First-principles data

r²SCAN predicts that Ti$_4$IrC$_2$ [Cmcm] has an imaginary part of the interband dielectric function at 0.5 eV of 61, an imaginary part of the interband dielectric function at 0.75 eV of 50, an imaginary part of the interband dielectric function at 1 eV of 37, an imaginary part of the interband dielectric function at 1.25 eV of 40, an imaginary part of the interband dielectric function at 1.5 eV of 33 and an imaginary part of the interband dielectric function at 2 eV of 19.
r²SCAN gives CrMn5Fe2 [I4/mmm] an imaginary part of the interband dielectric function at 3 eV of 18 and an imaginary part of the interband dielectric function at 5 eV of 7.6.
r²SCAN predicts that MgPdPt$_6$ [P4/mmm] has an imaginary part of the interband dielectric function at 3 eV of 11 and an imaginary part of the interband dielectric function at 5 eV of 4.4.
r²SCAN gives FePS [Pmn21] an imaginary part of the interband dielectric function at 3 eV of 16 and an imaginary part of the interband dielectric function at 5 eV of 14.
r²SCAN gives hexagonal Fe$_3$Sn an imaginary part of the interband dielectric function at 3 eV of 12 and an imaginary part of the interband dielectric function at 5 eV of 7.2.
r²SCAN gives IrCuGa$_4$ [I4$_1$/amd] an imaginary part of the interband dielectric function at 0.5 eV of 99, an imaginary part of the interband dielectric function at 0.75 eV of 69, an imaginary part of the interband dielectric function at 1 eV of 45, an imaginary part of the interband dielectric function at 1.25 eV of 29, an imaginary part of the interband dielectric function at 1.5 eV of 17 and an imaginary part of the interband dielectric function at 2 eV of 8.8.
r²SCAN predicts that Ni$_3$Cu [R$\bar{3}$m] has an imaginary part of the interband dielectric function at 3 eV of 9.9 and an imaginary part of the interband dielectric function at 5 eV of 3.8.
r²SCAN predicts that Sr4MgGa2 [R-3m] has an imaginary part of the interband dielectric function at 0.5 eV of 53, an imaginary part of the interband dielectric function at 0.75 eV of 30, an imaginary part of the interband dielectric function at 1 eV of 18, an imaginary part of the interband dielectric function at 1.25 eV of 14, an imaginary part of the interband dielectric function at 1.5 eV of 18 and an imaginary part of the interband dielectric function at 2 eV of 14.